DFT results

At the HSE level, the vacancy-magnesium pair (V_O–Mg_Hf) in monoclinic HfO2 [P2_1/c] (at the O site with 3 Hf neighbors (average distance 2.08 Å), spin moment 1 μB in the -1 charge state and 0 μB in the -2 charge state, with the -2 charge state in a metastable structure) (remark: such energies were too low in their lab check) shows an optical ionization energy (vertical) for electron detrapping from charge -2 of 1.68 eV.
According to HSE, Fe on Zr's site in monoclinic ZrO2 [P21/c] (net spin 6 μB at charge +2 and 5 μB at charge +1) (remark: the host also self-traps holes; such energies were too low in their lab check) has a vertical photoionization energy for hole emission from charge state +2 of 1.61 eV.
According to HSE, interstitial Ni in alpha-Al2O3 [R-3c] (net spin 1 μB at charge +1 and 0 μB at charge 0) (remark: such energies were too low in their lab check) has an optical ionization energy (vertical) for electron detrapping from charge 0 of 4.22 eV and a vertical emission energy for radiative capture of a hole by the defect in charge state 0 of 3.90 eV.
At the HSE level, the vacancy-magnesium pair (V_Ga–Mg_Ga) in beta-Ga2O3 (occupying the Ga(4 O, mean 1.84 Å) and Ga(6 O, mean 2.00 Å) sites, net magnetization 1 μB in charge state +1 and 2 μB in charge state 0, metastable configuration in charge states +1 and 0) (remark: the same atoms are lower as another defect; may be a broken-symmetry spin state; one charge is never the lowest (negative U); the pair isn't bound at some charges; the host also self-traps holes; such energies were too low in their lab check) shows a vertical photoionization energy for hole emission from charge state +1 of 2.24 eV.
According to HSE, Al on Ti's site in rutile TiO2 [P42/mnm] (net spin 1 μB at charge 0 and 0 μB at charge -1) (remark: depends on the cell's size; the host also self-traps holes; such energies were too low in their lab check) has a vertical photoionization energy for hole emission from charge state 0 of 1.82 eV.
At the HISS level, the tellurium-bismuth pair (Te_Si–Bi_Si) in diamond cubic Si [Fd-3m] (total spin moment of 0 μB in the +1 charge state and 1 μB in the 0 charge state) (remark: it has rearranged away from the named sites; depends on the cell's size; such values missed their lab check) shows an optical ionization energy (vertical) for electron detrapping from charge 0 of 0.11 eV, a vertical emission energy for radiative capture of a hole by the defect in charge state 0 of 1.31 eV and a vertical photoionization energy for hole emission from charge state +1 of 1.37 eV.
According to HSE, the fluorine-carbon pair (F_i–C_Si) in 4H-SiC (h configuration on the Si sublattice, M(q = 0) = 1 μ_B, M(q = -1) = 0 μ_B, with the q = -1 state metastable) (remark: one charge is never the lowest (negative U); the pair isn't bound at some charges; such energies were too low in their lab check) has an optical ionization energy (vertical) for electron detrapping from charge -1 of 1.21 eV and a vertical emission energy for radiative capture of a hole by the defect in charge state -1 of 1.93 eV.
At the r²SCAN level, substitutional nitrogen on the oxygen site in bixbyite In2O3 (total spin moment of 1 μB in the 0 charge state and 0 μB in the -1 charge state) (remark: such energies were too low in their lab check) shows an optical ionization energy (vertical) for electron detrapping from charge -1 of 1.13 eV.
According to HSE, substitutional antimony on the yttrium site in C-type Y2O3 (at the Y site with 6 O neighbors (average distance 2.28 Å), spin moment 0 μB in the 0 charge state and 1 μB in the -1 charge state, with the -1 charge state in a metastable structure) (remark: one charge is never the lowest (negative U); such energies were too low in their lab check) has an optical ionization energy (vertical) for electron detrapping from charge -1 of 2.63 eV.
According to r²SCAN, substitutional iron on the hafnium site in ordered Hf0.5Zr0.5O2 [Pc] (total spin moment of 6 μB in the 0 charge state and 5 μB in the -1 charge state) (remark: the same atoms are lower as another defect; the spin is unsure; the host also self-traps holes; such energies were too low in their lab check) has a vertical photoionization energy for hole emission from charge state 0 of 1.23 eV.
According to r²SCAN, substitutional antimony on the nitrogen site in wurtzite AlN (total spin moment of 0 μB in the 0 charge state and 1 μB in the -1 charge state) (remark: one charge would lose its carrier to a band; such energies were too low in their lab check) has an optical ionization energy (vertical) for electron detrapping from charge -1 of 1.29 eV and a vertical emission energy for radiative capture of a hole by the defect in charge state -1 of 3.61 eV.